rhombohedral KCa$_{2}$InBr$_{6}$ (R3, no. 146) / DFT-r2SCAN / conduction-band effective mass: 0.73 m_0
hexagonal BaPdO$_{3}$ (P6$_{3}$/mmc, no. 194) / DFT-PBEsol / conduction-band effective mass: 0.96 m_0
trigonal CaZn$_{7}$O$_{8}$ (P3m1, no. 156) / MN12-L / conduction-band effective mass: 0.19 m_0
tetragonal Zn$_{5}$S$_{4}$Te (I$\bar{4}$, no. 82) / r2SCAN+D3(BJ)-ATM / conduction-band effective mass: 0.17 m_0
monoclinic ScInN$_{2}$ (P2/m, no. 10) / DFT-PBEsol / conduction-band effective mass: 0.43 m_0
tetragonal MgGa$_{2}$SnN$_{4}$ (I$\bar{4}$2m, no. 121) / TM / conduction-band effective mass: 0.14 m_0
tetragonal CsLiZnO$_{2}$ (I$\bar{4}$m2, no. 119) / DFT-PBEsol / conduction-band effective mass: 0.33 m_0
tetragonal YScGa$_{2}$O$_{4}$Se$_{2}$ (I4mm, no. 107) / TASK / conduction-band effective mass: 0.29 m_0
trigonal BaTa$_{2}$Se$_{6}$ (P$\bar{3}$1m, no. 162) / DFT-r2SCAN (remark: doubtful) / conduction-band effective mass: 0.81 m_0
orthorhombic SnSi$_{9}$ (Imm2, no. 44) / DFT-r2SCAN (remark: doubtful) / conduction-band effective mass: 0.27 m_0
BeAg2GeTe3Se (P1) / DFT-HSE06 / conduction-band effective mass: 0.29 m_0
rhombohedral LiMgN$_{3}$O$_{6}$ (R3m, no. 160) / DFT-PBEsol / conduction-band effective mass: 2.81 m_0